When a surface O atom (bonded to 2 Hf, and to Hf of the adsorbate; level with the adsorbate-free surface's top heavy atom; one of 2 alike) beside intact adsorbed Hf(NMe2)4 on HfO₂(001) (monoclinic, clean surface) (at a coverage of 0.95/nm²) is calculated with r²SCAN on r²SCAN+rVV10 geometries (remark: the surface is metastable, as it has a lower form; partly dissociated, with a bond stretched by over 18%; includes a rearrangement of the slab), the atoms-in-molecules (AIM) charge on O in the ground state is -1.32 e and the O Bader charge (core-hole state, incl. hole charge) is -0.79 e.

We ran r²SCAN on r²SCAN+rVV10 geometries on a surface O atom (bonded to 2 Zn, and to Si of the adsorbate; 0.2 Å above the adsorbate-free surface's top heavy atom) beside reacted SiH2I2 (split into H2ISi (on O and Zn) and I (on Zn)) on bare wurtzite ZnO(10-10) (coverage 0.75 per nm²) (remark: other products may be lower) and found that its atoms-in-molecules (AIM) charge on O in the ground state is -1.50 e and its O Bader charge (core-hole state, incl. hole charge) is -0.90 e.

We ran r²SCAN on r²SCAN+rVV10 geometries on a surface O atom (bonded to Si, and to Cu of the adsorbate; 0.3 Å below the adsorbate-free surface's top heavy atom) beside the adsorbed product of the step O-Cu(hfac)* + N2H4 → O-Cu(NHNH2)* + Hhfac (earlier: Cu(hfac)2 binds at O-H and loses hfac as Hhfac) on α-cristobalite SiO₂ (101) with silanol number α_OH = 4.9 nm⁻² (single silanols) (at a coverage of 0.61/nm²) (remark: the product may have lower forms) and found that its atoms-in-molecules (AIM) charge on O in the ground state is -1.46 e and its O Bader charge (core-hole state, incl. hole charge) is -0.84 e.

When the La-Ga pair (La_Al–Ga_Al) in alpha-alumina (R3̄c) (charge -2, atom: O with 2 Al at 1.77 to 1.86 Å and 1 La at 2.10 Å, 2.1 Å from the defect) is calculated with r²SCAN, the QTAIM atomic charge of O in the ground state is -1.53 e and the O Bader charge variation ΔQ with respect to the perfect lattice is 0.15 e.